Calculated properties

With LDA, we obtain for GaB3As4 [#160] a ρ_calc of 5.438 g cm⁻³, a mean nearest-neighbour distance of 2.095 Å, a unit cell dimension a of 3.490 Å, a c of 34.89 Å and a ⟨d⟩ from the B site to its 4 NNs of 2.104 Å.
Calculations on ordered ZnSe0.5Te0.5 [#8] with PBE yield a ρ_calc of 5.318 g cm⁻³ and a mean nearest-neighbour distance of 2.537 Å.
Calculations on Mg2CdBiCl3 [#123] with PBE yield a ρ_calc of 4.299 g cm⁻³, a mean nearest-neighbour distance of 2.806 Å, a unit cell dimension a of 5.736 Å, a c of 5.592 Å and a ⟨d⟩ from the Bi site to its 6 NNs of 2.844 Å.
With PBEsol, we obtain for Hf5CoSn3 [#193] a ρ_calc of 12.15 g cm⁻³, a mean nearest-neighbour distance of 2.750 Å, a unit cell dimension a of 8.510 Å, a c of 5.700 Å and a ⟨d⟩ from the Co site to its 8 NNs of 2.621 Å.